DFT results

| formula | symmetry | theory | remark | result |
|---|---|---|---|---|
| SrCaSnO4 | Pmc21 | PBEsol+D3(BJ) | - | electron band mass 0.36 m_0 |
| Pd₃Hg | I4/mmm | HSE06 | without LO-TO splitting | highest-frequency Γ mode without LO–TO splitting 187 cm⁻¹ |